Computed values

| Formula | Space group | Method | Interband ε2 (0.5 eV) | Interband ε2 (0.75 eV) | Interband ε2 (1 eV) | Interband ε2 (1.25 eV) | Interband ε2 (1.5 eV) | Interband ε2 (2 eV) |
|---|---|---|---|---|---|---|---|---|
| ZrHf2P | Cmcm, no. 63 | r2SCAN meta-GGA | 24 | 26 | 31 | 27 | 27 | 22 |